PET-OMat-S (machine-learned potential) gives the neutral point defect V(Sc) in AuMgSc₂ [P4/mmm] (32-atom cell, from the pure elements) a formation energy of 1.38 eV. SevenNet-0+D3(BJ) (machine-learned potential) gives the point defect As(N) (next to 4 Hf) in CuHf₂LaN₄ [Cmcm] (1 in 16) a substitution energy of 3.12 eV. DFT (PBEsol) gives CoFe₅Hf₄Mn₂ [C2/m] a net magnetic moment of 0.79 μB/atom. SevenNet-0 (machine-learned potential) gives an Al₂As₄In₃P(100) slab [Imm2] (4.1 Å film) a surface energy of 0.41 J/m2. DFT (PBEsol) gives the neutral point defect Oᵢ in O₄TaV [P2/c] (24-atom cell) a density of states within about 0.4 eV of the Fermi level of 0.290 states/eV per atom, a spin polarisation near the Fermi level of 94.76 %, a net spin moment of the cell of 6 μB and a largest spin moment on one atom of 1.293 μB. DFT (PBEsol) predicts that PtPd3Te8 [P-3m1] has an elastic constant C33 of 81.30 GPa, an elastic constant C44 of 35.91 GPa, a Poisson's ratio (Hill average) of 0.290, a longitudinal speed of sound in a polycrystal of 3.609 km/s, a transverse speed of sound in a polycrystal of 1.962 km/s and an elastic Debye temperature of 226.0 K. rev-vdW-DF2 predicts that the (001) surface of LaRhSn2 [Cmcm] (4.6 Å film) has a density of states within about 0.2 eV of the Fermi level of 0.861 states/eV per atom. r2SCAN+D3(BJ) predicts that an In₂MgSr₂(100) slab [P4/mbm] (7.9 Å film) has a work function of 2.60 eV. PET-MAD-S 1.6 (machine-learned potential) gives YIn2GaAl3N7 [Cm] a transverse speed of sound in a polycrystal of 3.773 km/s and an elastic Debye temperature of 535.6 K. BEEF-vdW gives the neutral point defect Alᵢ in AlCSc₂Y [P4/mmm] (30-atom cell) a density of states within about 0.4 eV of the Fermi level of 0.415 states/eV per atom. r2SCAN+D3(BJ) gives the (001) surface of Ti8ZnSb2 [C2/m] (19.1 Å film) (remark: doubtful: it includes the strain energy of another functional's geometry) a surface energy of 1.90 J/m2. DFT (PBEsol) predicts that CNb₂Ti [P6₃/mmc] has a lowest optical phonon at the zone centre (negative if imaginary) of -73.15 cm⁻¹. DFT (PBEsol) predicts that the (11-20) surface of Pb4SnS4Te [R3m] (4.2 Å film) has an electron affinity of 3.24 eV. DFT (PBEsol) predicts that Ag substituting for Nb in NbRu2Al [Fm-3m] (1 in 8) has a substitution energy of 3.02 eV. DFT (PBEsol) gives the (001) surface of Sr2CaAu [Pnma] (10.7 Å film) a work function of 2.56 eV. DFT (PBEsol) gives a MgNi₂Sc₃(101) slab [P4/mmm] (9.1 Å film) a surface energy of 1.65 J/m2. r2SCAN+rVV10 predicts that Se substituting for F in Pb2SO4F2 [C2/c] (1 in 8) has a net spin moment of the cell of 1 μB and a largest spin moment on one atom of 0.547 μB. HSE06 hybrid DFT predicts that a GeRhRuTa(100) slab [I4̄m2] (4.0 Å film) (remark: doubtful: it includes the strain energy of another functional's geometry) has a surface energy of 2.45 J/m2. DFT (PBEsol) gives a (101) film of Sc3PdGa2 (about 9 Å thick ({310} on the underlying cubic axes), with Al for the outermost Ga) a calculated band gap of 0.00 eV. r2SCAN meta-GGA predicts that the neutral point defect V(Ru) (5-fold site) in Ru₁₂Si₇Zr₂ [P6̄] (42-atom cell) has a density of states within about 0.4 eV of the Fermi level of 0.717 states/eV per atom. DFT (PBEsol) gives an AgGaInLa(110) slab [F4̄3m] (5.0 Å film) an ionization energy of 3.43 eV. HSE06 hybrid DFT predicts that Nb substituting for Pb in PbO2 [Pnma] (25% Nb) has a density of states within about 0.4 eV of the Fermi level of 0.086 states/eV per atom. r2SCAN meta-GGA predicts that the (100) surface of KGdTe4 [P4/nbm] (13.5 Å film) has an electron affinity of 3.81 eV. HSE06 hybrid DFT predicts that BrCaI₂Rb [P2₁/m] has a lattice constant a of 9.517 Å, a lattice constant b of 4.710 Å and a lattice constant c of 9.877 Å.